Q: What does DFT-r2SCAN give for Ta impurity at the Σ5 (310)[001] symmetric tilt grain boundary in face-centered cubic Cu (solute coverage of one atom per 0.81 nm²) (remark: not checked against measurements)?
A: The E(solute at its as-cleaved free-surface site) − E(solute on a substitutional site in bulk Cu) is 0.75 eV.